Computed values

Task: estimate the transition-state theory on r2SCAN+rVV10 result for a single W adatom on the Al(111) surface alloy with 25 at.% Ti in the outermost layer (remark: not checked against measurements; the added element's arrangement is assumed; the prefactor is assumed, and may be tenfold off).
Answer: rate per path of exchange with a surface atom (25 °C) 3e-07 s⁻¹, rate per path of exchange with a surface atom (100 °C) 0.0021 s⁻¹, rate per path of exchange with a surface atom (250 °C) 52 s⁻¹ and rate per path of exchange with a surface atom (400 °C) 14000 s⁻¹